{"formula": "tetragonal Ca₂Pd₄AgSb₃", "sg": "P4̄m2", "case": "neutral Ag_Pd (site 3 of 3), 30 atoms per supercell, pure elements as reference", "xc": "TM", "remark": "doubtful: it includes the strain energy of another functional's geometry", "defect formation energy [eV]": 0.79}
{"formula": "RbAuS2O8", "sg": "P-1", "case": "neutral O vacancy (site 2 of 4), 36-atom cell, from the pure elements", "xc": "DFT-HSE06", "defect formation energy [eV]": 1.48}
{"formula": "orthorhombic IrCuIn₄", "sg": "Fmmm", "case": "neutral V_Ir, 24 atoms per supercell, pure elements as reference", "xc": "DFT-r2SCAN", "defect formation energy [eV]": 1.05}
{"formula": "tetragonal CaRuFeSi₂", "sg": "I4̄m2", "case": "neutral V_Ru, 25 atoms per supercell, pure elements as reference", "xc": "DFT (LDA)", "remark": "doubtful: it includes the strain energy of another functional's geometry", "defect formation energy [eV]": 2.57}
{"formula": "monoclinic FeAsO₄ (ferric arsenate)", "sg": "C2", "case": "neutral V_Fe, 24 atoms per supercell, pure elements as reference", "xc": "DFT-r2SCAN", "defect formation energy [eV]": 8.36}
{"formula": "tetragonal In₃SbSe₂", "sg": "I4/mmm", "case": "neutral Seᵢ, 30 atoms per supercell, pure elements as reference", "xc": "DFT-PBEsol", "remark": "doubtful", "defect formation energy [eV]": 1.53}
{"formula": "tetragonal TaZnAl₂", "sg": "P4/mmm", "case": "neutral Ta_Al, 32 atoms per supercell, pure elements as reference", "xc": "DFT-HSE06", "remark": "doubtful: it includes the strain energy of another functional's geometry", "defect formation energy [eV]": 0.25}
{"formula": "Sr2RhCoSi2", "sg": "P-4m2", "case": "neutral Sr vacancy, 24-atom cell, from the pure elements", "xc": "vdW-DF", "remark": "doubtful: it includes the strain energy of another functional's geometry", "defect formation energy [eV]": 2.51}
{"formula": "orthorhombic La₂TaN₃O", "sg": "Immm", "case": "neutral Taᵢ, 35 atoms per supercell, pure elements as reference", "xc": "AM05", "remark": "doubtful: it includes the strain energy of another functional's geometry", "defect formation energy [eV]": 2.92}
{"formula": "Ba2Ag", "sg": "P31m", "case": "neutral Ba vacancy (4-fold site), 27-atom cell, Ba-rich", "xc": "BEEF-vdW", "remark": "doubtful: it includes the strain energy of another functional's geometry", "defect formation energy [eV]": 0.26}
{"formula": "rhombohedral Cd₂Zn₅S₆Se", "sg": "R3m", "case": "neutral V_S (site 1 of 6), 42 atoms per supercell, pure elements as reference", "xc": "DFT (LDA)", "remark": "doubtful: it includes the strain energy of another functional's geometry", "defect formation energy [eV]": 5.09}
{"formula": "tetragonal TiWRh₃Co₃", "sg": "P4̄m2", "case": "neutral W_Co (next to 2 Co, 6 Rh, 2 Ti and 2 W), 32 atoms per supercell, pure elements as reference", "xc": "DFT-r2SCAN", "defect formation energy [eV]": 0.88}